{"formula": "C5Nb4V", "sg": "C2/m", "case": "B_C defect (next to 4 Nb and 2 V), 1 in 15", "xc": "PBEsol", "substitution energy E_sub [eV]": 0.05}
{"formula": "CrTaC2", "sg": "P4/mmm", "case": "(110) surface, 10.8 Å film", "xc": "HISS", "remark": "doubtful: it includes the strain energy of another functional's geometry", "surface energy per unit area [J/m²]": 2.16}
{"formula": "Cu2Rb2STe", "sg": "Amm2", "case": "Cu_Te^0 defect, 36-atom cell", "xc": "r2SCAN", "net magnetic moment of the simulation cell (spin only) [Bohr magnetons]": 1, "max. atomic spin moment m_s [Bohr magnetons]": 0.110}
{"formula": "Bi2CsKPb2", "sg": "Cm", "case": "As_Bi defect, 1 in 12", "xc": "r2SCAN", "remark": "doubtful: a label or description may not fit the structure that was computed", "a-axis length [Å]": 12.18}
{"formula": "AlC2TiV3Zn", "sg": "Cm", "xc": "PBEsol", "density of states N(E) averaged over approximately E_F ± 0.4 eV [states/eV per atom]": 0.530, "E_mix (ref. V4ZnAlC2 and Ti4ZnAlC2, both P-6m2) [meV atom⁻¹]": -4.138}
{"formula": "CsIrS2", "sg": "P63/mmc", "case": "neutral Cu interstitial, 32-atom cell, from the pure elements", "xc": "PBEsol", "remark": "doubtful", "defect formation energy [eV]": 3.15}
{"formula": "Ir6Mg5Ti", "sg": "Immm", "case": "(001) face, 13.0 Å film", "xc": "HISS", "calculated energy gap [eV]": 0.00}
{"formula": "Fe3O4", "sg": "Amm2", "case": "Zr_Fe defect (site 1 of 2), 1 in 18", "xc": "r2SCAN+rVV10", "substitution energy E_sub [eV]": -5.98}
{"formula": "CaF6Ti", "sg": "R-3", "case": "In_Ti defect, 1 in 4", "xc": "HSE06", "remark": "doubtful", "net magnetic moment of the simulation cell (spin only) [Bohr magnetons]": 1}
{"formula": "EuHgPb", "sg": "P63mc", "xc": "PBEsol", "max. atomic spin moment m_s [Bohr magnetons]": 6.877}
{"formula": "LaBrI2", "sg": "P21/m", "case": "(001) surface, 22.5 Å film", "xc": "HSE06", "⟨d_NN⟩ [Å]": 3.195, "separation of the film's two opposite outermost atomic planes [Å]": 21.84, "shortest interatomic distance d_min [Å]": 3.075}
{"formula": "C6HfTa5", "sg": "P4/mmm", "case": "V_C^0 defect (site 4 of 4), 48-atom cell", "xc": "r2SCAN", "average outward breathing displacement of the defect's nearest neighbours [Å]": 0.050, "largest host-atom relaxation distance [Å]": 0.050}
{"formula": "AgCu4Ti", "sg": "F-43m", "case": "Ag_Cu^0 defect, 24-atom cell, from the pure elements", "xc": "r2SCAN+SOC", "defect formation energy [eV]": 0.85}
{"formula": "Cl6NbRb2", "sg": "Fm-3m", "xc": "PBEsol", "density of states N(E) averaged over approximately E_F ± 0.2 eV [states/eV per atom]": 1.067}
{"formula": "La3GeS2", "sg": "Immm", "xc": "r2SCAN+SOC", "density of states N(E) averaged over approximately E_F ± 0.2 eV [states/eV per atom]": 0.326}
{"formula": "Ta5W3", "sg": "R32", "xc": "PET-MAD-S 1.6 (machine-learned potential)", "volume [Å³ per atom]": 17.5}
{"formula": "KCrS2O8", "sg": "P-3", "case": "N substituting for O (4-fold site), 1 in 24", "xc": "PBEsol", "net magnetic moment of the simulation cell (spin only) [Bohr magnetons]": 8, "max. atomic spin moment m_s [Bohr magnetons]": 2.288}
{"formula": "Cr2B", "sg": "I4/mcm", "case": "F substituting for B, 1 in 8", "xc": "BEEF-vdW", "remark": "doubtful: it includes the strain energy of another functional's geometry", "substitution energy E_sub [eV]": 3.28}
{"formula": "Al4BaO8Sr", "sg": "P-31m", "case": "Al_i^0 defect, 42-atom cell", "xc": "r2SCAN", "calculated width of the largest electronic gap close to E_F [eV]": 2.230, "calculated highest occupied to lowest unoccupied eigenvalue gap [eV]": 0.975}
{"formula": "UFe2P2", "sg": "P4/nmm", "case": "Mn substituting for Fe (4-fold site), 12.5% Mn", "xc": "r2SCAN+SOC", "remark": "doubtful: the average over energy may be far from the value at the Fermi level itself, and can even change the other way", "density of states N(E) averaged over approximately E_F ± 0.4 eV [states/eV per atom]": 0.907}
{"formula": "Au3LiNa2", "sg": "P6_3/mmc", "case": "Ag_Na defect, 1 in 12", "xc": "r2SCAN+SOC", "density of states N(E) averaged over approximately E_F ± 0.4 eV [states/eV per atom]": 0.247}
{"formula": "HfO8SiSn2", "sg": "I-4m2", "case": "V_Sn^0 defect (8-fold site), 48-atom cell", "xc": "HSE12", "calculated highest occupied to lowest unoccupied eigenvalue gap [eV]": 2.738, "net magnetic moment of the simulation cell (spin only) [Bohr magnetons]": 4, "max. atomic spin moment m_s [Bohr magnetons]": 0.434}
{"formula": "PtBi2Se", "sg": "R-3m", "case": "(11-20) surface, 7.9 Å film", "xc": "HSE06", "remark": "doubtful: it includes the strain energy of another functional's geometry", "surface energy per unit area [J/m²]": 0.49}
{"formula": "IrSiSr", "sg": "P4/nmm", "case": "Si_Ir^0 defect, 24-atom cell, from the pure elements", "xc": "PBEsol", "defect formation energy [eV]": 2.11}